formula, case, method, remark, result
O vacancy with added 2 H near the interface of amorphous Al2O3 on β-Ga2O3(-201), 1.1 Å into the β-Ga2O3 from interface 1, HISS, one site in one model; a metastable level in HSE06; the passivant doesn't stay bonded at the defect; includes a wider rearrangement of the stack; the same calculation in HSE06 missed its lab check, transition level above valence band of β-Ga2O3 (+4/+3) 3.45 eV; transition level above valence band of β-Ga2O3 (+3/+2) 3.06 eV
oxygen vacancy (V_O) in the vicinity of the β-Ga2O3(-201)/amorphous SiO2 interface, "1.4 Å deep in the a-SiO2 layer measured from interface 1, bonded to 2 Si", r2SCAN, one site in one model; a metastable level in HSE06; not converged with the cell's size; the same calculation in HSE06 missed its lab check, transition level above valence band of β-Ga2O3 (+2/+1) 3.00 eV